1. Ce2Ir3Al9 in Cmcm: r²SCAN density 7.69 g/cm3, energy relative to competing phases -114 meV per atom, E_coh 5.30 eV/atom, total DOS at the Fermi energy 0.53 per eV per atom
2. Na2GeO3 in Cmc21: r²SCAN density 3.37 g/cm3, energy relative to competing phases -57 meV per atom, E_coh 4.36 eV/atom [experimental value: density = 3.31 g/cm³ (295 K)]